{"formula": "argutite (germanium dioxide)", "case": "-2.4% biaxial strain parallel to (001)", "xc": "PBE+D3(BJ)", "energy relative to the unstrained cell [meV/atom]": 13.30, "mean in-plane stress, positive in tension [GPa]": -9.368}
{"formula": "wurtzite indium nitride", "sg": "P6_3mc, #186", "case": "under 10 GPa", "xc": "LDA", "calculated band gap [eV]": 0.0, "observed": "InN (wurtzite, P63mc) at ambient pressure: band gap 0.7 eV (298 K, approximate)"}